DFT results

Sc(CH3CH(CH2)CH3)Br2* → ScBr2* + CH3CH(CH2)CH3* on the Al/Sc-terminated Al3Sc(111) surface
functional: harmonic transition-state theory on RPBE//rev-vdW-DF2
log10(kf/s⁻¹) at 200 °C: 6.7
log10(kf/s⁻¹) at 300 °C: 7.6
log10(kf/s⁻¹) at 400 °C: 8.3
base-10 logarithm of the per-site reverse rate constant in s⁻¹ at 300 °C and unit coverages: 9.6

α-AlF3(01-12) at its fivefold site, reaction Al* + 3 F* + 2 H2(g) → Al vacancy + AlH2F(g) + 2 HF(g) at a top Al atom (originally bonded to 5 F), 1.92 nm² cell
functional: ωB97M-V//r²SCAN+rVV10
remark: r2SCAN+rVV10 missed its lab check on which materials etch
overall reaction energy per removed atom: 8.72 eV

clean Mo(110) surface, reaction CH3S* → CH3* + S* at a full inhibitor layer of methanethiol (bound by MeSH → CH3S* + ½ H2; 7.8 per nm²), 1.54 nm² cell
functional: transition-state theory on optB88-vdW//r²SCAN+rVV10
remark: r2SCAN+rVV10 missed its lab check on layers' densities and losses; the product can fall back, so it assumes a further step that takes 1 s; the products may lie far above their lowest places
log10 of the net turnover frequency in s⁻¹ at 150 °C, neglecting competing reactions: 2.2
log10 of the net turnover frequency in s⁻¹ at 250 °C, neglecting competing reactions: 1.8
log10 of the net turnover frequency in s⁻¹ at 350 °C, neglecting competing reactions: 1.5
log10 of the net turnover frequency in s⁻¹ at 450 °C, neglecting competing reactions: 1.3

Co(iPr-dad) adsorbed on Si-terminated CoSi2(111), iPr-dad: 1,4-diisopropyl-1,4-diazabutadiene
functional: optB88-vdW//rev-vdW-DF2
remark: the same calculation in rev-vdW-DF2 missed its lab check
formation energy ΔEf with respect to solid cobalt and gaseous CH4, NH3 and H2: 5.27 eV

atomic I adsorbed on Mo/Si-terminated tetragonal MoSi2(110)
functional: RPBE//rev-vdW-DF2
remark: the same calculation in rev-vdW-DF2 missed its lab check
adsorption energy (negative values indicate binding): -2.34 eV
ΔEf [HI(g)/H2(g) reference]: -1.30 eV

pair of neutral N and K atoms in vacuum, lowest electronic state found, relative to the separate atoms
functional: scalar-relativistic r²SCAN
remark: not checked against measurements
interatomic potential at 0.8 Å: 71.67 eV
interatomic potential at 0.9 Å: 41.01 eV
interatomic potential at 1 Å: 23.91 eV
interatomic potential at 1.1 Å: 14.39 eV
interatomic potential at 1.2 Å: 9.053 eV
interatomic potential at 1.3 Å: 5.983 eV

zinc-blende GaAs (F-43m), Au on Ga's site
functional: DD-RSH-CAM
remark: may be too deep
luminescence band width at room temperature for capture of a hole by the defect with charge -2: 0.20 eV

Si0.5Ge0.5(100)-2×1 capped with one H per dimer atom, etch step (*Si)2(*SiH)GeH + HF(g) → (*Si)(*SiH)GeHF + *SiH (HF breaking the Ge-Si back bond), at a site where one Ge atom starts bonded to H at 1.54, Si at 2.40, Si at 2.41, Si at 2.44 Å, 1.22 nm² cell
functional: ωB97M-V//r²SCAN+rVV10
remark: r2SCAN+rVV10 missed its lab check on barriers; a lower path may exist; one random arrangement of the alloy
intrinsic activation energy (relative to the adsorbed reactant): 2.08 eV
ΔETS (relative to the separated reactants): 1.87 eV
reverse barrier: 1.59 eV
highest overall barrier between any state and a later state on the energy profile: 2.08 eV